According to r²SCAN+rVV10, Sc3Se4 (C2/m, no. 12) has a rigidity modulus of 49 GPa and a Young's modulus E of 119 GPa. At the r2SCAN meta-GGA level, TiCuGeAs (P4/nmm, no. 129) shows a plasma frequency anisotropy ωp,mid/ωp,max along the principal axes of 1, an α_sol (flat surface) of 45 %, a T_vis (daylight, 10 nm thick film) of 21 %, a −ε′/ε″ (633 nm) of 0.00, a power reflection coefficient at 633 nm of 49 % and a difference in reflectivity between polarization directions at a wavelength of 633 nm of 8 points. At the r²SCAN+DMFT at 600 K with a fixed double counting, paramagnetic, with an assumed rate for phonons level, GdCo3Ga2 (P6/mmm, no. 191) (remark: with mostly assumed scattering) shows a ρ_DMFT(600 K) of 65.1 μΩ·cm. At the r²SCAN+rVV10, with independent particles level, Pd2BiTe (P-6m2, no. 187) shows a thin-film extinction coefficient (k) at λ = 193 nm of 1.74 and a real part of the film's complex refractive index at 193 nm of 1.23. According to DD-RSH-CAM with spin-orbit coupling, YAP (YAlO3) has a calculated minimum direct energy gap less the fundamental gap with the dielectric-dependent range-separated hybrid DD-RSH-CAM of 0.00 eV. According to PBEsol, with the gap widened to HSE06's, post-perovskite CaPtO3 has an electronic part of the relative permittivity after widening the bandgap to that of HSE06 of 5.5 and a static dielectric constant ε0 with a scissor correction to the HSE06 gap of 11.9. At the r²SCAN+rVV10 level, InAsS4 (P2/m, no. 10) shows a phonon mean free path at 50% cumulative lattice thermal conductivity at 300 K (BTE, r2SCAN) of 34.2 nm and a fractional four-phonon contribution to the inverse lifetime of heat-carrying phonons at 300 K from Boltzmann transport theory at the r2SCAN level of 5.8 %. According to r²SCANh, YBiO3 (R3c, no. 161) has a mean atomic volume of 16.0 Å^3/atom. According to HSE06+D3, Cd(OH)Br (P6_3mc, no. 186) has a net spin moment of 0.00 μB per atom. At the r²SCAN+rVV10 level, CdInSbTe (Pmn2_1, no. 31) shows a rigidity modulus of 17 GPa and a Young's modulus E of 46 GPa. According to r²SCAN+rVV10, Cu2CdSnSeS3 (Cm, no. 8) has a formation energy from the elements of -0.50 eV/atom. At the isotropic Eliashberg theory in r²SCAN level, Y2Mo2C3 (C2/m, no. 12) shows a Tc (isotropic Migdal–Eliashberg) of 0.0 K. According to r²SCAN, for the best-conducting or the mean polarisation, LaTe3 (Cmcm, no. 63) (remark: above a zero of ε1 at 2.58 eV that is too damped to count) has a lowest plasmon energy (best-conducting or mean polarization) of 15.67 eV. According to r²SCAN+U, BaV4O9 (P2/c) has a bulk elastic modulus of 89 GPa. According to r²SCAN, static, by perturbation theory, N3H (Cc) has a max. static d_eff (all polarizations parallel) of 0.26 pm/V and a powder average of the second-order non-linear coefficient d at zero frequency of 0.168 pm/V. According to r2SCAN meta-GGA, the (001) facet of Pd3Pt2 (I4/mmm, no. 139) has a surface energy σ of 1.78 J m-2. According to r²SCAN+rVV10, the (010) surface of CsAuP (Cmce) has a surface energy σ of 0.29 J m-2. According to r2SCAN meta-GGA, Ni4Ga3Si (R3) has a transport spin polarization (negative if minority spins dominate) of 0.00 %, a minimum plasma frequency over all directions of 4.15 eV, a maximum directional plasma frequency ωp,max of 4.29 eV, a ρ × λ of 16.9 10⁻¹⁶ Ω m², a ρλ along the best axis of 16.4 10⁻¹⁶ Ω m² and a ρλ along the worst axis of 17.2 10⁻¹⁶ Ω m². According to Eliashberg theory (on r²SCAN's linear response, with PBEsol's spin-orbit correction), Hf3B4 (Immm, no. 71) has a r2SCAN electronic specific heat coefficient γ, including any spin-orbit correction of 4.77 mJ/(mol K²), a Tc (anisotropic Eliashberg, r2SCAN, any SOC correction included) of 0.0 K, an electron-phonon coupling parameter λel-ph of 0.25, a r2SCAN superconducting transition temperature from isotropic Eliashberg theory including any spin-orbit correction of 0.0 K, an electron–phonon coupling constant times mean square phonon energy (r2SCAN, including any spin–orbit correction) of 508 meV² and a logarithmically averaged phonon energy ħω_log of 30.5 meV. According to rev-vdW-DF2, PtSbTe (P3m1, no. 156) has a density ρ of 9.96 g cm⁻³, a decomposition energy (negative if stable) of 52 meV per atom and a Fermi-level density of states of 0.48 per eV per atom. According to r2SCAN meta-GGA, La3B2N3 (P2/m, no. 10) has a net spin moment of 0.00 μB per atom. According to HISS, inverse spinel MgGa2O4 (Imma, no. 74) has a calculated HISS band gap of 5.74 eV and a calculated HISS minimum direct gap minus fundamental gap of 0.00 eV. According to r2SCAN meta-GGA, Ag4Zn3Al2 (P-1, no. 2) has a transport spin polarization (negative if minority spins dominate) of 0.00 %, a minimum plasma frequency over all directions of 6.34 eV, a maximum directional plasma frequency ωp,max of 7.36 eV, a ρ × λ of 12.9 10⁻¹⁶ Ω m², a ρλ along the best axis of 11.9 10⁻¹⁶ Ω m² and a ρλ along the worst axis of 14.3 10⁻¹⁶ Ω m². At the r2SCAN meta-GGA level, CsAu3Pb4 (P4/mmm, no. 123) shows a formation energy from the elements of -0.17 eV/atom.